When the Ru(0001)/w-AlN(0001)/Ru(0001) junction in short circuit (8 cation planes thick, hcp Ru strained to fit the film, abrupt single-domain model, with 2/3 N added for each outermost cation at its top interface, polarized away from the top interface) is calculated with r²SCAN+rVV10 (remark: not checked against measurements; includes any change in the interface's reconstruction), the formation energy with respect to the stoichiometric interface and N2 at 0 K, without corrections is 0.42 eV per N added.